Calculated properties

r2SCAN meta-GGA gives Fe2NiZnC in P4/mmm a net spin moment of 0.95 μB per atom.

Experiment gives unstrained CrPt3 (Cu3Au type, Pm-3m) a saturation moment per atom of 0.545 μB (0 K, ordered state). optB88-vdW+SOC gives CrPt3 in Pm-3m (fixed CrAu3 cell) a net spin moment of 0.73 μB per atom.